B2MgS3Se (Cm) (biaxially strained by +2.25% in the (100) plane) was studied in DFT (PBEsol), where its strain-induced change in total energy equals 6.084 meV/atom and its mean in-plane stress σ∥ (positive = tensile) equals 2.429 GPa.

Within N12, AuLaO2 (R-3m) (biaxially strained by +1.5% in the (0001) plane) is found to have a strain-induced change in total energy of 3.827 meV/atom and a mean in-plane stress σ∥ (positive = tensile) of 2.378 GPa.

zinc-blende beryllium monosulfide (F-43m) (uniaxial strain ε = -1% along [110]) was studied in r2SCAN meta-GGA, where its strain-induced change in total energy equals 0.840 meV/atom and its uniaxial stress σ (positive in tension) equals -1.795 GPa.

Within MACE-MPA-0 (machine-learned potential), Al2BaSe6Si (P1) (biaxially strained by -1.2% in the (010) plane) is found to have a strain-induced change in total energy of 1.323 meV/atom and a mean in-plane stress σ∥ (positive = tensile) of -0.646 GPa.

Within vdW-DF3-opt1, Ag2BiCl6Tl (R3) (biaxially strained by +3% in the (0001) plane) is found to have a strain-induced change in total energy of 3.246 meV/atom and a mean in-plane stress σ∥ (positive = tensile) of 0.685 GPa.

Within PBEsol+D3, Al3PAs2 (I-4m2) (+2% biaxial strain in the (001) plane, other dimensions held) is found to have a strain-induced change in total energy of 9.206 meV/atom and a mean in-plane stress σ∥ (positive = tensile) of 3.276 GPa.

gallium sesquiselenide (I41md) (biaxially strained by +2.4% in the (001) plane) was studied in DFT-LDA, where its strain-induced change in total energy equals 7.013 meV/atom and its mean in-plane stress σ∥ (positive = tensile) equals 1.650 GPa.

GaNb (Cmcm) (biaxially strained by -1.5% in the (010) plane) was studied in SevenNet-0 (machine-learned potential), where its strain-induced change in total energy equals 5.524 meV/atom and its mean in-plane stress σ∥ (positive = tensile) equals -3.569 GPa.